ordered IrIn0.5Ga0.5 in P4/mmm, (110) slab, slab thickness = 6.3 Å
functional: GGA-PBEsol
E_vac − EF: 4.80 eV